crystal; system; theory; remark; ⁶⁷Zn quadrupolar coupling constant C_Q [MHz]; electric field gradient asymmetry parameter
amorphous InGaZnO4; "Zn atom (with a share of the trapped electrons; neighbours O at 2.00, 2.11 and 2.12 Å; nearest metal Zn at 2.53 Å; 1.54 Å from the defect) at an O vacancy holding one H (charge -1; as H on metal; the missing O was bonded to 3 In and 1 Zn; nearest metals Zn at 1.5 Å, Zn at 1.7 Å, Zn at 1.8 Å, Zn at 2.4 Å and Zn at 3.2 Å)"; r²SCAN; "such values missed their lab check; a learned potential made the glass; metals trap two of the electrons, and in HSE06 such forms are almost never as stable as charge +1; includes a lasting rearrangement of the glass"; -13.9; 0.54